DFT results

## bare RuAl(110), ordered monolayer of the amine C10H6F17N (R-NH2 → RNH2*, R = 1H,1H,2H,2H-perfluorodecyl), 2.28 molecules per nm², 2 per cell
optB88-vdW on rev-vdW-DF2 geometries results
remark: this kind of calculation missed its lab check; r2SCAN+rVV10's magnetism here may be an artefact; such changes were mostly too negative; noisy by about 0.05 eV
change in work function on coating: -0.94 eV